| formula | functional | cell length a [Å] | volumetric mass density [g/cc] | average distance from each atom to its closest neighbor [Å] | shortest interatomic distance d_min [Å] | experiment |
|---|---|---|---|---|---|---|
| coloradoite (HgTe) | PBEsol | 6.517 | 7.876 | 2.822 | 2.822 | a = 6.43 Å (300 K), density = 8.079 g/cm³ (single crystal, 290 K) |